Simulation summary

Crystal	Symmetry	System	Method	Remark	Result
Ti3Co2Ga3	P31m	V_Ga×, 24-atom cell, from the pure elements	AM05	doubtful: it includes the strain energy of another functional's geometry	defect formation enthalpy ΔH_f 2.84 eV
HgSnBi2	R-3m	(11-20)-oriented surface, 4.4 Å film	r²SCAN	-	surface energy per unit area 0.24 J m-2
HfIrAl5	P4/mmm	neutral Ir-on-Al antisite (11-fold site), 56-atom cell	r2SCAN-L	-	density of states within about 0.4 eV of the Fermi energy 0.313 states/eV per atom
BaSr2V2O8	R3m	-	WC	doubtful: it includes the strain energy of another functional's geometry	E_form -3.12 eV per atom
Li2CaAg2As2	R-3m	(10-11)-oriented surface, 7.5 Å film	SCAN+rVV10	-	calculated E_g (direct) 0.379 eV
Ti5S4	I4/m	(110)-oriented surface, 13.2 Å film	GGA-PBEsol	-	WF 3.58 eV
V2TiO5	Cmcm	(001)-oriented surface, 14.6 Å film	HISS	doubtful: the result may have an error that comes from the set-up or the analysis	largest local magnetic moment (spin contribution) 1.650 Bohr magnetons
ordered MgSn0.5Si0.5As2	I-4	In_Mg (site 2 of 2), 1 in 10	HSE06	-	calculated widest band gap in the vicinity of the Fermi level 1.595 eV; calculated gap between the highest occupied and lowest unoccupied levels 0.000 eV
tantalum disilicide (TaSi2)	P3_112	W_Si, 1 in 18	r²SCAN	-	density of states within about 0.4 eV of the Fermi energy 0.317 states/eV per atom
CuAgGe2P2S2	Pm	-	PET-MAD-S 1.6 (machine-learned potential)	-	alloy formation enthalpy from the R3m parent compounds CuGePS and AgGePS 19.68 meV per atom
ScHfZr2N	P2/m	Ti_Zr, 1 in 12	PET-MAD-S 1.6 (machine-learned potential)	-	energy of substitution 0.31 eV
BaPdP	P-6m2	(11-20)-oriented surface, 4.2 Å film	PBEsol+DMFT	-	calculated energy gap 0.00 eV
CeNi2Al3	P6/mmm	-	HSE06	-	density of states within about 0.4 eV of the Fermi energy 0.536 states/eV per atom
SrCaZnP2	Cmc2_1	(100)-oriented surface, 8.2 Å film	HSE06	-	mean nearest-neighbour (NN) spacing 2.569 Å; slab thickness d between the centres of the outermost atoms 6.475 Å; shortest interatomic distance d_min 2.327 Å
ordered Mg0.5Zn0.5Sc	P4mm	(110)-oriented surface, 8.9 Å film	r²SCAN	-	surface energy per unit area 1.10 J m-2
zirconium germanate (ZrGeO4)	C2/c	In_Ge, 1 in 4	GGA-PBEsol	doubtful: it relaxed to a cell whose proportions differ from the given one's by over 8%	net magnetic moment of the simulation cell (spin only) 1 Bohr magnetons; largest local magnetic moment (spin contribution) 0.087 Bohr magnetons
CdHg2S3	I-4m2	V_S× (next to 4 Hg), 30-atom cell	r2SCAN+D3(BJ)	-	calculated widest band gap in the vicinity of the Fermi level 1.093 eV; calculated gap between the highest occupied and lowest unoccupied levels 1.093 eV
CaCu4Zn4	-	(101) surface slab, about 11 Å thick (on the ordered crystal's own axes)	v2-sregTM	-	density of states within about 0.2 eV of the Fermi energy 0.427 states/eV per atom
BaPdAlSi2	I-4m2	(100) surface, 4.3 Å film	LDA	-	calculated energy gap 0.00 eV
SrY4Se5	R-3m	-	HSE06	-	density of states within about 0.4 eV of the Fermi energy 0.350 states/eV per atom
Pt3Ge2Si2	P-1	In substituting for Ge, 1 in 10	GGA-PBEsol	-	energy of substitution 0.44 eV
LaPdAuAg	R3m	(11-20)-oriented surface, 6.9 Å film	r²SCAN	-	surface energy per unit area 1.04 J m-2
W2TiSi2C5	R3m	In_Si (site 2 of 2), 1 in 8	r2SCAN+SOC	-	density of states within about 0.4 eV of the Fermi energy 0.342 states/eV per atom
sodium hexachloromolybdate(III) (Na3MoCl6)	P-31c	Nb_Mo, 1 in 4	GGA-PBEsol	-	energy of substitution -1.05 eV
NbSnS3Se	P3m1	As_S (site 6 of 6), 1 in 18	rVV10	-	energy of substitution 1.51 eV
In3GaAs4	Cm	Al substituting for Ga (site 1 of 2), 1 in 6	r2SCAN+rVV10	doubtful: it includes the strain energy of another functional's geometry	energy of substitution -0.36 eV
Ba2VO4	P2_1/c	-	r2SCAN+rVV10	-	largest local magnetic moment (spin contribution) 0.724 Bohr magnetons
NaHg	Cmcm	(001) surface, 5.1 Å film	r2SCAN+D4	doubtful: it includes the strain energy of another functional's geometry	surface energy per unit area 0.35 J m-2
HfTi2Mo9	Immm	-	N12	-	density of states within about 0.4 eV of the Fermi energy 0.712 states/eV per atom
Nb5IrRh4	P4/mmm	(101)-oriented surface, 5.6 Å film	GGA-PBEsol	-	WF 4.21 eV
Nb6TaMo	Cmcm	-	r²SCAN	-	atomic volume 17.6 Å3/atom
TiPd3Zn2	P4/mmm	-	PET-OMat-S (machine-learned potential)	-	lowest zone-centre optic mode frequency (negative when imaginary) 78.05 cm^-1